First-principles data

1. monoclinic V4Cr2O13 [P2_1/c]: r2SCAN+U average atomic basin volume of chromium from Bader analysis 7.6 Å^3, average atomic basin volume of vanadium from Bader analysis 7.7 Å^3, average atomic basin volume of oxygen from Bader analysis 16.1 Å^3
2. monoclinic C3H5NO [P2_1/c]: r2SCAN+rVV10 average atomic basin volume of carbon from Bader analysis 10.1 Å^3, average atomic basin volume of hydrogen from Bader analysis 5.1 Å^3, average atomic basin volume of oxygen from Bader analysis 16.7 Å^3, average atomic basin volume of nitrogen from Bader analysis 17.6 Å^3
3. sulvanite NbCu3S4 [P-43m]: DFT-r2SCAN average atomic basin volume of copper from Bader analysis 14.2 Å^3, average atomic basin volume of niobium from Bader analysis 12.7 Å^3, average atomic basin volume of sulfur from Bader analysis 27.4 Å^3
4. triclinic C8H8N6O3 [P-1]: r2SCAN+rVV10 average atomic basin volume of carbon from Bader analysis 8.4 Å^3, average atomic basin volume of hydrogen from Bader analysis 4.8 Å^3, average atomic basin volume of oxygen from Bader analysis 15.9 Å^3, average atomic basin volume of nitrogen from Bader analysis 12.6 Å^3
5. meridianiite (MgSO4·11H2O): r2SCAN+rVV10 average atomic basin volume of magnesium from Bader analysis 4.6 Å^3, average atomic basin volume of hydrogen from Bader analysis 1.8 Å^3, average atomic basin volume of sulfur from Bader analysis 3.6 Å^3, average atomic basin volume of oxygen from Bader analysis 18.9 Å^3
6. GaPO4 [P21]: DFT-r2SCAN average atomic basin volume of gallium from Bader analysis 8.7 Å^3, average atomic basin volume of phosphorus from Bader analysis 2.7 Å^3, average atomic basin volume of oxygen from Bader analysis 18.2 Å^3
7. Er2Co3Ge5 [C2/c]: DFT-r2SCAN average atomic basin volume of erbium from Bader analysis 15.1 Å^3, average atomic basin volume of cobalt from Bader analysis 13.6 Å^3, average atomic basin volume of germanium from Bader analysis 17.3 Å^3
8. tetragonal Ga2YLa2 [P4/mbm]: DFT-r2SCAN average atomic basin volume of lanthanum from Bader analysis 27.1 Å^3, average atomic basin volume of yttrium from Bader analysis 25.8 Å^3, average atomic basin volume of gallium from Bader analysis 31.8 Å^3
9. orthorhombic FeCaOSe [Pnma]: DFT-r2SCAN average atomic basin volume of calcium from Bader analysis 13.2 Å^3, average atomic basin volume of iron from Bader analysis 13.1 Å^3, average atomic basin volume of oxygen from Bader analysis 14.9 Å^3, average atomic basin volume of selenium from Bader analysis 33.9 Å^3
10. tetragonal Ni3FeLa2As4 [P-4m2]: DFT-r2SCAN average atomic basin volume of lanthanum from Bader analysis 20.5 Å^3, average atomic basin volume of iron from Bader analysis 13.2 Å^3, average atomic basin volume of nickel from Bader analysis 13.3 Å^3, average atomic basin volume of arsenic from Bader analysis 19.7 Å^3
11. rhombohedral SnPbCl6 [R-3]: r2SCAN+rVV10 average atomic basin volume of lead from Bader analysis 24.6 Å^3, average atomic basin volume of tin from Bader analysis 12.5 Å^3, average atomic basin volume of chlorine from Bader analysis 30.0 Å^3
12. monoclinic Cd3NaKO4 [Cm]: DFT-r2SCAN average atomic basin volume of potassium from Bader analysis 20.3 Å^3, average atomic basin volume of sodium from Bader analysis 8.6 Å^3, average atomic basin volume of cadmium from Bader analysis 18.4 Å^3, average atomic basin volume of oxygen from Bader analysis 16.6 Å^3
13. tetragonal SnBaTe2F [P4/nmm]: r2SCAN+rVV10 average atomic basin volume of barium from Bader analysis 25.1 Å^3, average atomic basin volume of tin from Bader analysis 24.1 Å^3, average atomic basin volume of tellurium from Bader analysis 40.7 Å^3, average atomic basin volume of fluorine from Bader analysis 14.9 Å^3
14. triclinic BiIn3Mg [P-1]: r2SCAN+rVV10 average atomic basin volume of magnesium from Bader analysis 8.5 Å^3, average atomic basin volume of indium from Bader analysis 28.9 Å^3, average atomic basin volume of bismuth from Bader analysis 35.9 Å^3
15. monoclinic SnAg [P2_1/m]: DFT-r2SCAN average atomic basin volume of silver from Bader analysis 20.1 Å^3, average atomic basin volume of tin from Bader analysis 23.8 Å^3
16. monoclinic GaCu2SeS2 [Cc]: DFT-r2SCAN average atomic basin volume of copper from Bader analysis 13.6 Å^3, average atomic basin volume of gallium from Bader analysis 13.3 Å^3, average atomic basin volume of selenium from Bader analysis 27.6 Å^3, average atomic basin volume of sulfur from Bader analysis 23.5 Å^3
17. orthorhombic Al5Pt2Y [Immm]: DFT-r2SCAN average atomic basin volume of yttrium from Bader analysis 16.4 Å^3, average atomic basin volume of platinum from Bader analysis 37.5 Å^3, average atomic basin volume of aluminum from Bader analysis 10.2 Å^3
18. orthorhombic Sn4PdNiCa2 [Amm2]: DFT-r2SCAN average atomic basin volume of calcium from Bader analysis 14.5 Å^3, average atomic basin volume of nickel from Bader analysis 17.6 Å^3, average atomic basin volume of palladium from Bader analysis 22.9 Å^3, average atomic basin volume of tin from Bader analysis 27.6 Å^3
19. monoclinic IrRh2RuLa8 [P2/m]: DFT-r2SCAN average atomic basin volume of lanthanum from Bader analysis 31.0 Å^3, average atomic basin volume of ruthenium from Bader analysis 35.8 Å^3, average atomic basin volume of rhodium from Bader analysis 36.2 Å^3, average atomic basin volume of iridium from Bader analysis 38.5 Å^3
20. Ca4Pd2N [I4/mmm]: DFT-r2SCAN average atomic basin volume of calcium from Bader analysis 14.8 Å^3, average atomic basin volume of palladium from Bader analysis 42.9 Å^3, average atomic basin volume of nitrogen from Bader analysis 18.3 Å^3
21. rhombohedral In2Mg2SrBa2 [R-3m]: DFT-r2SCAN average atomic basin volume of barium from Bader analysis 36.4 Å^3, average atomic basin volume of strontium from Bader analysis 22.3 Å^3, average atomic basin volume of magnesium from Bader analysis 15.7 Å^3, average atomic basin volume of indium from Bader analysis 59.7 Å^3
22. monoclinic PtNb4 [C2/m]: DFT-r2SCAN average atomic basin volume of niobium from Bader analysis 16.2 Å^3, average atomic basin volume of platinum from Bader analysis 21.4 Å^3
23. orthorhombic TlNi2Y [Pmma]: DFT-r2SCAN average atomic basin volume of yttrium from Bader analysis 15.9 Å^3, average atomic basin volume of nickel from Bader analysis 14.1 Å^3, average atomic basin volume of thallium from Bader analysis 27.8 Å^3
24. tetragonal HgMgSi2P4 [I-4]: DFT-r2SCAN average atomic basin volume of magnesium from Bader analysis 6.7 Å^3, average atomic basin volume of mercury from Bader analysis 25.1 Å^3, average atomic basin volume of silicon from Bader analysis 8.8 Å^3, average atomic basin volume of phosphorus from Bader analysis 29.6 Å^3